First-principles data

2H delafossite silver cobalt oxide; r2SCAN+rVV10; crystal density: 7.68 g/cm^3; E_compound − E_competing phases: -107 meV/atom; cohesive energy (E_coh): 4.50 eV/atom
monoclinic NiAuSb4 [P21/c, #14]; r²SCAN; crystal density: 9.02 g/cm^3; E_compound − E_competing phases: 11 meV/atom; cohesive energy (E_coh): 3.16 eV/atom; total density of states (TDOS) at E_F: 0.49 per eV per atom
triclinic NbSe2Cl2 [P-1, #2]; r2SCAN+rVV10; crystal density: 4.49 g/cm^3; E_compound − E_competing phases: -9 meV/atom; cohesive energy (E_coh): 4.13 eV/atom
MgIn2Se4 [R-3m]; r2SCAN+rVV10; crystal density: 4.98 g/cm^3; E_compound − E_competing phases: -11 meV/atom; cohesive energy (E_coh): 3.47 eV/atom
hexagonal Nb2SiC [P63/mmc, #194]; r²SCAN; crystal density: 6.74 g/cm^3; E_compound − E_competing phases: 65 meV/atom; cohesive energy (E_coh): 6.88 eV/atom; total density of states (TDOS) at E_F: 0.30 per eV per atom
triclinic BaSrPrNbO6 [P-1, #2]; r2SCAN+rVV10; crystal density: 5.99 g/cm^3; E_compound − E_competing phases: 20 meV/atom
tetragonal Mn4Co5Ga [P4/mmm, #123]; r2SCAN+rVV10; crystal density: 8.46 g/cm^3; E_compound − E_competing phases: 56 meV/atom; cohesive energy (E_coh): 4.34 eV/atom; total density of states (TDOS) at E_F: 0.62 per eV per atom
LuNi5 [P6/mmm]; r²SCAN; crystal density: 10.02 g/cm^3; E_compound − E_competing phases: -17 meV/atom; cohesive energy (E_coh): 4.87 eV/atom; total density of states (TDOS) at E_F: 0.72 per eV per atom
tetragonal Be15MoS16 [I-42m, #121]; r²SCAN; crystal density: 2.57 g/cm^3; E_compound − E_competing phases: 114 meV/atom; cohesive energy (E_coh): 4.50 eV/atom
ScPd4Au4 [I4/mmm]; r²SCAN; crystal density: 14.17 g/cm^3; E_compound − E_competing phases: 7 meV/atom; cohesive energy (E_coh): 4.25 eV/atom; total density of states (TDOS) at E_F: 0.33 per eV per atom
Sc8OsSi7O28 [Cm]; r2SCAN0; crystal density: 3.89 g/cm^3; E_compound − E_competing phases: 54 meV/atom
rhombohedral MnZrO3 [R-3, #148]; r2SCAN+U; crystal density: 5.23 g/cm^3; E_compound − E_competing phases: 40 meV/atom